- theta-TaN (P-6m2), (11-20) surface, 8.8 Å film: PBEsol work function 4.50 eV; vs measured: TaN (phase not stated): work function = 4.3 eV (film, approximate, gate metal)
- Zr$_2$N (zirconium nitride) (I4$_1$/amd, No. 141), (001) slab, t$_{film}$ = 11.9 Å: vdW-DF work function 2.86 eV
- Al, (10$\bar{1}$1) slab, ca. 11 Å thick: r2SCAN work function 4.16 eV
- V$_8$Sn intermetallic (I4/mmm, No. 139), (101) slab, t$_{film}$ = 5.8 Å: PBEsol work function 3.89 eV